Computed values

optB88-vdW//r²SCAN+rVV10 run on W(110) + (2×1)-O(3-fold hollow) at θ = 1/2, MoO2Cl2 adsorbed on a full inhibitor layer of (dimethylamino)trimethylsilane (bound by SiMe3(NMe2) → SiC3H9* + C2H6N*; 1.2 per nm²), 1.70 nm² supercell (remark: not checked against measurements) finished: molecular adsorption energy (negative if bound) = -1.84 eV
optB88-vdW//r²SCAN+rVV10 run on amorphous HfO2 with 6.7 OH/nm², (cyclopentadienyl)tris(dimethylamido)hafnium adsorbed on a full inhibitor layer of 1-hexyne (bound by BuCCH + OH* → C6H9* + H2O; 5.0 per nm²), less one molecule per cell,, 1.19 nm² supercell (remark: not checked against measurements; one patch of a glass that a learned potential made) finished: molecular adsorption energy (negative if bound) = -1.15 eV
transition-state theory on r²SCAN+rVV10 run on bare Ru(0001), reaction Hf(NMe2)4 → Hf(NMe2)3* + NMe2* (Hf(NMe2)4 = tetrakis(dimethylamido)hafnium) at a full inhibitor layer of 1-hexene (bound by BuCHCH2 → C6H11* + ½ H2; 4.4 per nm²), 1.57 nm² cell, gas at 10 Pa (remark: not checked against measurements; from a constrained structure, not a true saddle; the final products' energy is unknown; with estimated vibrations) finished: log10 of the net rate per site in s⁻¹, ignoring competing reactions (150 °C) = -51.4, log10 of the net rate per site in s⁻¹, ignoring competing reactions (250 °C) = -42.9, log10 of the net rate per site in s⁻¹, ignoring competing reactions (350 °C) = -37.0
transition-state theory on rev-vdW-DF2//r²SCAN+rVV10 run on methylated amorphous SiO2 (a model of SiOCH), with 2.8 Si-CH3 and 1.4 OH per nm², reaction O-[C3H9Si]* + Cu(hfac)2 → O-Cu(hfac)* + [C3H9Si]hfac (Cu(hfac)2 = bis(hexafluoroacetylacetonato)copper) at a full inhibitor layer of (dimethylamino)trimethylsilane (bound by SiMe3(NMe2) + H* → SiC3H9* + C2H7N; 0.7 per nm²), 1.45 nm² cell, gas at 10 Pa (remark: not checked against measurements; an unconfirmed saddle; crowded by its periodic images; one patch of a glass that a learned potential made; the slab may have a lower form; with estimated vibrations) finished: log10 of the net rate per site in s⁻¹, ignoring competing reactions (150 °C) = -17.8, log10 of the net rate per site in s⁻¹, ignoring competing reactions (250 °C) = -14.9, log10 of the net rate per site in s⁻¹, ignoring competing reactions (350 °C) = -12.8
RPBE//r²SCAN+rVV10 run on bare TiN(100), tris(methylcyclopentadienyl)yttrium adsorbed, 1.16 nm² cell (remark: not checked against measurements) finished: molecular adsorption energy (negative if bound) = 0.53 eV
optB88-vdW//r²SCAN+rVV10 run on bare Cu(111), reaction [C4H7O2]* + Ru(EtCp)2 → EtCp* + [C4H7O2]Ru(EtCp)* (Ru(EtCp)2 = bis(ethylcyclopentadienyl)ruthenium) at a full inhibitor layer of butanoic acid (bound by nPrCOOH → C4H7O2* + ½ H2; 6.1 per nm²), less one molecule per cell,, 1.48 nm² cell (remark: not checked against measurements; a surface atom is drawn up, over an unknown barrier; from a constrained structure, not a true saddle) finished: transition-state energy (relative to the separated reactants) = 4.84 eV, activation barrier (from the adsorbed state) = 5.59 eV